formula; system; theory; remark; binding energy (positive if bound) relative to a free H atom and a free NH2 radical (charge 0 before and after) [eV]; binding energy (positive if bound) relative to a free H atom and a free NH2 radical (Fermi level at the VBM of Si) [eV]; binding energy (positive if bound) relative to a free H atom and a free NH2 radical (Fermi level at mid-gap of Si) [eV]; binding energy (positive if bound) relative to a free H atom and a free NH2 radical (Fermi level at the CBM of Si) [eV]
regular Si-Si bond with added H and NH2 near the interface of SiO2 on Si(001) (model 2); in the silicon, 1.9 Å away from interface 1; HISS; "one site in one model; a lower structure may be missing; not checked against measurements"; 4.73; 4.73; 4.73; 4.73